DFT results

Q: What does r²SCAN+U give for the calcium molybdenum oxide CaMo2O4 in Cmcm?
A: The mean Bader atomic volume of calcium is 11.1 Å³, the mean Bader atomic volume of molybdenum is 12.3 Å³ and the mean Bader atomic volume of oxygen is 12.1 Å³.

Q: What does r²SCAN+rVV10 give for the lithium samarium telluride Li3SmTe3 in R-3?
A: The mean Bader atomic volume of lithium is 4.0 Å³, the mean Bader atomic volume of samarium is 20.0 Å³ and the mean Bader atomic volume of tellurium is 54.3 Å³.

Task: estimate the r²SCAN+U+rVV10 result for the cesium lithium iron chloride CsLiFe2Cl8 in C2/m.
Answer: mean Bader atomic volume of cesium 38.8 Å³, mean Bader atomic volume of lithium 3.7 Å³, mean Bader atomic volume of iron 11.2 Å³ and mean Bader atomic volume of chlorine 32.6 Å³

Q: What does r²SCAN+U give for the copper iron chromium oxide CuFeCrO4 in P4122?
A: The mean Bader atomic volume of copper is 8.6 Å³, the mean Bader atomic volume of iron is 9.6 Å³, the mean Bader atomic volume of chromium is 7.5 Å³ and the mean Bader atomic volume of oxygen is 11.7 Å³.

Q: What does DFT (r2SCAN) give for the niobium vanadium germanide Nb5V5Ge6 in Amm2?
A: The mean Bader atomic volume of niobium is 16.0 Å³, the mean Bader atomic volume of vanadium is 11.1 Å³ and the mean Bader atomic volume of germanium is 18.2 Å³.

Q: What does DFT (r2SCAN) give for the scandium hafnium zirconium oxide Sc2HfZrO in P4/mmm?
A: The mean Bader atomic volume of scandium is 12.9 Å³, the mean Bader atomic volume of hafnium is 32.6 Å³, the mean Bader atomic volume of zirconium is 21.6 Å³ and the mean Bader atomic volume of oxygen is 11.6 Å³.

Task: estimate the r²SCAN+rVV10 result for MgInBi intermetallic in Pnma.
Answer: mean Bader atomic volume of magnesium 8.3 Å³, mean Bader atomic volume of indium 30.4 Å³ and mean Bader atomic volume of bismuth 45.4 Å³

Task: estimate the r²SCAN+U+rVV10 result for C6H4CuN2O10 in C2/c.
Answer: mean Bader atomic volume of copper 9.1 Å³, mean Bader atomic volume of carbon 7.1 Å³, mean Bader atomic volume of oxygen 14.8 Å³, mean Bader atomic volume of nitrogen 6.7 Å³ and mean Bader atomic volume of hydrogen 1.8 Å³

Task: estimate the DFT (r2SCAN) result for Mg4Zr5 intermetallic in I4/mmm.
Answer: mean Bader atomic volume of magnesium 9.3 Å³ and mean Bader atomic volume of zirconium 33.2 Å³

Task: estimate the DFT (r2SCAN) result for the magnesium cobalt germanide MgCo6Ge6 in Immm.
Answer: mean Bader atomic volume of magnesium 5.5 Å³, mean Bader atomic volume of cobalt 11.5 Å³ and mean Bader atomic volume of germanium 15.3 Å³

Task: estimate the r²SCAN+rVV10 result for the barium silver telluride Ba2Ag3Te4 in Cmce.
Answer: mean Bader atomic volume of silver 21.8 Å³, mean Bader atomic volume of barium 26.8 Å³ and mean Bader atomic volume of tellurium 35.7 Å³

Q: What does r²SCAN+rVV10 give for Gd2SnI2 in P-3m1?
A: The mean Bader atomic volume of gadolinium is 19.8 Å³, the mean Bader atomic volume of tin is 41.7 Å³ and the mean Bader atomic volume of iodine is 48.8 Å³.

Task: estimate the r²SCAN+U result for the rubidium cadmium manganese fluoride Rb3Cd2MnF9 in P-3m1.
Answer: mean Bader atomic volume of rubidium 24.8 Å³, mean Bader atomic volume of cadmium 13.7 Å³, mean Bader atomic volume of manganese 9.6 Å³ and mean Bader atomic volume of fluorine 15.2 Å³

Q: What does DFT (r2SCAN) give for YMgCuIn intermetallic in F-43m?
A: The mean Bader atomic volume of yttrium is 16.7 Å³, the mean Bader atomic volume of magnesium is 6.9 Å³, the mean Bader atomic volume of copper is 25.6 Å³ and the mean Bader atomic volume of indium is 35.1 Å³.

Q: What does DFT (r2SCAN) give for ScMg2Ag intermetallic in I4/mmm?
A: The mean Bader atomic volume of scandium is 14.8 Å³, the mean Bader atomic volume of magnesium is 15.9 Å³ and the mean Bader atomic volume of silver is 36.2 Å³.

Task: estimate the DFT (r2SCAN) result for CuC2N8·H2O in C2/c.
Answer: mean Bader atomic volume of copper 10.0 Å³, mean Bader atomic volume of carbon 6.5 Å³, mean Bader atomic volume of oxygen 17.0 Å³, mean Bader atomic volume of nitrogen 12.1 Å³ and mean Bader atomic volume of hydrogen 2.5 Å³

Q: What does DFT (r2SCAN) give for Zr2Ag2Al intermetallic in Cmmm?
A: The mean Bader atomic volume of zirconium is 17.1 Å³, the mean Bader atomic volume of silver is 21.9 Å³ and the mean Bader atomic volume of aluminum is 19.8 Å³.

Task: estimate the DFT (r2SCAN) result for Y3Zn2In3 intermetallic in Cmcm.
Answer: mean Bader atomic volume of yttrium 18.3 Å³, mean Bader atomic volume of zinc 22.1 Å³ and mean Bader atomic volume of indium 30.6 Å³

Task: estimate the DFT (r2SCAN) result for the scandium nickel carbide Sc4NiC2 in Cmcm.
Answer: mean Bader atomic volume of scandium 11.2 Å³, mean Bader atomic volume of nickel 26.9 Å³ and mean Bader atomic volume of carbon 18.7 Å³

Task: estimate the r²SCAN+rVV10 result for CH6O8P2Pu in P21/c.
Answer: mean Bader atomic volume of plutonium 15.4 Å³, mean Bader atomic volume of hydrogen 3.1 Å³, mean Bader atomic volume of carbon 12.5 Å³, mean Bader atomic volume of phosphorus 3.3 Å³ and mean Bader atomic volume of oxygen 15.1 Å³

Task: estimate the DFT (r2SCAN) result for HfNb2Fe9 intermetallic in R-3m.
Answer: mean Bader atomic volume of hafnium 14.3 Å³, mean Bader atomic volume of niobium 15.1 Å³ and mean Bader atomic volume of iron 13.1 Å³

Q: What does DFT (r2SCAN) give for Ca2Ag3AuAl4 in P-4m2?
A: The mean Bader atomic volume of calcium is 14.8 Å³, the mean Bader atomic volume of silver is 30.6 Å³, the mean Bader atomic volume of gold is 31.5 Å³ and the mean Bader atomic volume of aluminum is 13.3 Å³.

Q: What does r²SCAN+rVV10 give for the potassium neptunium vanadium selenide K3Np2VSe6 in C2/m?
A: The mean Bader atomic volume of potassium is 21.2 Å³, the mean Bader atomic volume of neptunium is 21.3 Å³, the mean Bader atomic volume of vanadium is 13.1 Å³ and the mean Bader atomic volume of selenium is 35.9 Å³.

Q: What does DFT (r2SCAN) give for the copper sulfide CuS2 in Pnnm?
A: The mean Bader atomic volume of copper is 11.0 Å³ and the mean Bader atomic volume of sulfur is 19.1 Å³.